Calculated properties

PET-OMat-S (machine-learned potential) gives monoclinic WVN2 (C2/c) a lowest optical phonon at the zone centre (negative if imaginary) of -68.27 cm⁻¹.